First-principles data

Formula & Case & Method & Remark & Result \\
\hline
the reaction (CH3)3CNH2* → CH3C(CH2)(CH3)NH2* + H* on Mo(110) precovered with 3.6 PF3 per nm² & 1.12 nm² cell & harmonic transition-state theory on rev-vdW-DF2 & this method missed its lab check on clean surfaces' barriers; any barrier to entering the layer is left out; may be too fast, as any rise to the separated fragments isn't counted & log10 of the reactive sticking coefficient at 300 °C, neglecting site blocking by the layer 0.0 \\
the reaction RhCl(PF3)2* → RhCl(PF3)* + PF3* on Rh(111) precovered with 10.2 Si per nm² & 1.57 nm² cell & harmonic transition-state theory on rev-vdW-DF2 & this method missed its lab check on clean surfaces' barriers; the surface itself rearranges; only an estimate, as no saddle converged; may be too fast, as any rise to the separated fragments isn't counted & log₁₀ of the surface reaction probability per collision from the gas phase at 300 °C 0.0 \\